[rVV10] zirconium(IV) selenide (P6_3/mmc), iodine-for-selenium substitution (I_{Se}) (site 2 of 2), 1 out of 24: energy of substitution = -0.30 eV
[SevenNet-l3i5 (machine-learned potential)] TlSe-type In0.5Ga0.5Te, lead-for-indium substitution (Pb_{In}), 1 out of 8: energy of substitution = 0.03 eV
[WC] YAuSi (P63mc), La substituting for Y, 1 in 8 (remark: doubtful: it includes the strain energy of another functional's geometry): energy of substitution = 0.21 eV
[r2SCAN meta-GGA] ZrAgZn2 (P4/mmm), tungsten-for-zirconium substitution (W_{Zr}), 1 out of 8: energy of substitution = 1.46 eV
[optB86b-vdW] In5AlP2As4 (P3m1), tellurium-for-phosphorus substitution (Te_{P}) (next to 3 Al and 1 In), 1 out of 8 (remark: doubtful: it includes the strain energy of another functional's geometry): energy of substitution = 0.24 eV
[MACE-MPA-0 (machine-learned potential)] Mg2Pd3Cu3 (Pmmm), silver-for-copper substitution (Ag_{Cu}) (next to 4 Cu, 4 Mg and 4 Pd), 1 out of 12: energy of substitution = -0.06 eV
[MACE-MPA-0 (machine-learned potential)] Fe2Pd5 (P-1), manganese-for-iron substitution (Mn_{Fe}), 1 out of 8: energy of substitution = -0.37 eV
[DFT-LDA] aluminium antimonide (Pa-3), mercury-for-aluminum substitution (Hg_{Al}), 1 out of 16 (remark: doubtful: it includes the strain energy of another functional's geometry): energy of substitution = 0.46 eV
[HSE06 hybrid DFT] Ca2Zn7Al (P-4m2), lanthanum-for-calcium substitution (La_{Ca}), 1 out of 8: energy of substitution = -0.94 eV
[PBEsol+D3(BJ)] AlAsSiS, In substituting for Al in a sheet, 1 in 12 (remark: doubtful: it includes the strain energy of another functional's geometry): energy of substitution = 0.72 eV
[DFT (PBEsol)] Hg5SeTe4 (Cm), Ag substituting for Hg (site 5 of 5), 1 in 15: energy of substitution = 0.42 eV
[SCAN+rVV10] Au7Zn (Fm-3m), mercury-for-zinc substitution (Hg_{Zn}), 1 out of 4 (remark: doubtful: it includes the strain energy of another functional's geometry): energy of substitution = 0.57 eV
[r2SCAN meta-GGA] magnesium metasilicate post-perovskite, nickel-for-silicon substitution (Ni_{Si}), 1 out of 6 (remark: doubtful: two programs disagree under PBEsol): energy of substitution = 5.86 eV
[r²SCAN+rVV10] ZrAuGa (Pnma), Pb substituting for Ga, 1 in 8 (remark: doubtful: it includes the strain energy of another functional's geometry): energy of substitution = 1.63 eV
[PET-OMAD-S (machine-learned potential)] Ba3LaTa2O9 (P-3m1), niobium-for-tantalum substitution (Nb_{Ta}), 1 out of 6: energy of substitution = 0.34 eV
[r2SCAN meta-GGA] Mn2CoAl (F-43m), arsenic-for-cobalt substitution (As_{Co}), 1 out of 8 (remark: doubtful: the run may have ended in a false, metastable or unconverged electronic or spin state): energy of substitution = 1.22 eV
[PET-OMat-S+D3(BJ) (machine-learned potential)] MgGa2Se2Te2 (P1), calcium-for-magnesium substitution (Ca_{Mg}), 1 out of 5: energy of substitution = -0.87 eV
[MACE-MPA-0 (machine-learned potential)] trigermanium tetranitride (P31c), copper-for-germanium substitution (Cu_{Ge}) (site 2 of 2), 1 out of 12: energy of substitution = 4.17 eV
[DFT-LDA] Mg3Cd4S6Se (Cm), Bi substituting for S (site 2 of 6), 1 in 12 (remark: doubtful: it includes the strain energy of another functional's geometry): energy of substitution = 4.20 eV
[r2SCAN meta-GGA] Ta2NbSiC4 (P3m1), phosphorus-for-carbon substitution (P_{C}) (next to 1 Nb and 3 Ta), 1 out of 16: energy of substitution = 0.80 eV
[optB88-vdW] Nb2Zn3Ga (R-3m), hafnium-for-niobium substitution (Hf_{Nb}), 1 out of 8 (remark: doubtful: it includes the strain energy of another functional's geometry): energy of substitution = -0.30 eV
[r2SCAN meta-GGA] Mg3AuZn2 (P4/mmm), Cd substituting for Zn, 1 in 8: energy of substitution = 0.03 eV
[PET-MAD-S 1.6 (machine-learned potential)] Bi3Se4 (R-3m), sulfur-for-selenium substitution (S_{Se}) (6-fold site), 1 out of 16 (remark: doubtful: it includes the strain energy of another functional's geometry): energy of substitution = 0.05 eV
[vdW-DF-C09] NbIr2Co (P4/mmm), Fe substituting for Co, 1 in 8 (remark: doubtful: it includes the strain energy of another functional's geometry): energy of substitution = 0.23 eV
[PET-OMAD-S (machine-learned potential)] Cd6S4SeTe (P1), gallium-for-cadmium substitution (Ga_{Cd}) (next to 3 S and 1 Se), 1 out of 24: energy of substitution = 0.34 eV
[r²SCAN+rVV10] Cd5ZnS4Te2 (P3m1), P substituting for Te (site 2 of 2), 1 in 8: energy of substitution = 0.96 eV
[vdW-DF-C09] gallium monoarsenide (P4_2/mnm), bismuth-for-arsenic substitution (Bi_{As}), 1 out of 16 (remark: doubtful: it includes the strain energy of another functional's geometry): energy of substitution = 1.07 eV
[DFT (PBEsol)] Zr4CuP (P4/mcc), boron-for-phosphorus substitution (B_{P}), 1 out of 4: energy of substitution = 2.18 eV
[r²SCAN+SOC] TiVMo6 (P4/mmm), Nb substituting for V, 1 in 4: energy of substitution = 0.11 eV
[PET-OMAD-S (machine-learned potential)] BaWN3 (P1), sulfur-for-nitrogen substitution (S_{N}) (site 5 of 6), 1 out of 18: energy of substitution = 0.07 eV
[DFT (PBEsol)] InGa4As2Sb3 (F222), zinc-for-gallium substitution (Zn_{Ga}) (site 2 of 2), 1 out of 12: energy of substitution = 0.43 eV
[HSE06+D3(BJ)] PtTeSe4 (C2/m), antimony-for-selenium substitution (Sb_{Se}) (2-fold site), 1 out of 24 (remark: doubtful: it includes the strain energy of another functional's geometry): energy of substitution = -0.27 eV